Simulation summary

We ran rSCAN on tetragonal Cd1 Fe1 Pt6 in P4/mmm (remark: doubtful: it includes the strain energy of another functional's geometry) and found that its formation energy from the elements is -0.26 eV atom⁻¹.